Calculations on AlB2-type ZrB2 (space group P6/mmm) with r2SCAN+SOC yield a calculated band-gap energy of 0.0 eV.
With HISS, we obtain for a substitutional iron impurity at the vanadium site in vanadium oxydifluoride (VOF<sub>2</sub>) (space group Cc) (1 in every 8 substituted) (remark: doubtful) a calculated largest gap near E<sub>F</sub> of 3.533 eV.
Calculations on a substitutional aluminum impurity at the gallium site (10-fold site) in magnesium gallium nitride (Mg<sub>6</sub>Ga<sub>5</sub>N) (space group R-3c) (1 in every 10 substituted) with r²SCAN yield a lattice parameter a of 6.584 angstrom, a lattice constant c of 34.74 angstrom, an average bond length at the dopant site (10 nearest neighbors) of 2.823 angstrom and a per-atom volume change ΔV/V<sub>0</sub> of 0.674 %.
Calculations on the (110) facet of Pt<sub>3</sub>Ag<sub>5</sub> intermetallic (space group P4/mmm) (slab thickness = 7.9 Å) with HSE06 yield a work function of 4.5 eV.
With r²SCAN, we obtain for a neutral O vacancy in Sr2ZrAlO6 (space group Fm-3m) (30-atom cell) a density of states within about 0.4 eV of the Fermi energy of 0.322 states/eV per atom.
Calculations on Sc<sub>6</sub>Sb<sub>3</sub>AsSe<sub>2</sub> (space group C2/m) with PBEsol yield a density of states within about 0.4 eV of the Fermi energy of 0.401 states/eV per atom, an isotropic shear modulus μ (Hill approximation) of 48.19 GPa, a Young's modulus E in the Hill approximation of 120.5 GPa, an isotropic Poisson ratio (VRH) of 0.250, a speed of sound (longitudinal, polycrystalline) of 5.143 km/s and an aggregate shear-wave velocity V<sub>S</sub> of 2.970 km/s.
With HSE06, we obtain for CaBiS<sub>2</sub>Cl (space group C2/m) a calculated lowest direct bandgap of 3.032 eV.
With r2SCAN+rVV10, we obtain for a neutral interstitial copper atom in tungsten titanium molybdenum telluride (W<sub>2</sub>TiMoTe<sub>8</sub>) (space group Pmm2) (calculated in a cell of 24 atoms) a maximum change in position of a host atom of 0.228 angstrom.
With HSE06, we obtain for magnesium platinum arsenide (Mg<sub>2</sub>Pt<sub>5</sub>As<sub>2</sub>) (space group P4/mmm) (remark: doubtful: it includes the strain energy of another functional's geometry) a ΔH<sub>f</sub> of -0.6 eV per atom.
Calculations on a neutral tellurium vacancy (site 3 of 4) in Pb6SSeTe4 (space group P1, no. 1) (36-atom cell, from the pure elements) with PBEsol yield a formation energy E<sub>f</sub> of 2.0 eV.
With rVV10, we obtain for a substitutional bismuth impurity at the selenium site (site 2 of 4) in silicon diselenide (SiSe<sub>2</sub>) (space group P2<sub>1</sub>/c) (1 in every 16 substituted) a net spin magnetic moment per cell of 1 μ_B and a maximum atom-resolved spin moment of 0.290 μ_B.
With r2SCAN+rVV10, we obtain for Mn substituting for Ta in TaP (space group I41md) (1 in 18) a substitution energy E<sub>sub</sub> of 2.0 eV.